Simulation summary

cubic copper ditelluride (CuTe₂) (space group Pa3̄), at the r2SCAN equilibrium geometry; LAK + Boltzmann transport with a constant mean free path (remark: not checked against measurements); transverse orbital magnetoresistance ratio averaged over three axes for field times mean free path of 100 T nm 1.6 %; transverse orbital magnetoresistance ratio averaged over three axes for field times mean free path of 1000 T nm 47 %; relative resistivity change from orbital motion in a longitudinal magnetic field, averaged over three axes at Bℓ = 100 T nm 0.88 %; relative resistivity change from orbital motion in a longitudinal magnetic field, averaged over three axes at Bℓ = 1000 T nm 11 %
binding of H₂PO₂⁻ to [Hf(OH)₄(H₂O)₂] in water with uptake of one H⁺ to form [Hf(H₂PO₂)(OH)₃(H₂O)₂] and H₂O, ligand, in any protonation state: hypophosphite; r²SCAN-D4/SMD//B3LYP-D4 with no outer waters and a literature proton hydration energy (remark: not checked against measurements, and ωB97M-V/SMD's mean absolute error on binding constants is 8.1 log units); log_10 K (25 °C) 12.7
one Li atom on free-standing pristine graphene, at 6% biaxial tension, at the first-order saddle point of the penetration path; r²SCAN+rVV10 (remark: the spin state depends on the k-mesh); Li magnetic moment (Hirshfeld) 0.00 μ_B; M_tot 0 μ_B
the aqueous cleavage of the Zn-O bond of Zn(OH)(H2O)2-OZn(OH)(H2O)2 (a cluster model of an oxide of In, Ga, Zn or Sn, such as IGZO or ITO) by acetic acid, 3 further explicit waters, etchant at 1 mol/L, a path on which the metal first binds the new group; B3LYP-D4/C-PCM (remark: this method missed its lab check; the metal has fewer neighbors than in many solids, so may react far more easily than its film; the metal may hold too few waters; ωB97M-V's barriers on metals are below measured ones; forms with a further bridge, which can be much lower, were left out); Gibbs free energy increase at 25 °C between the two points that define the ωB97M-V barrier 28.2 kJ mol⁻¹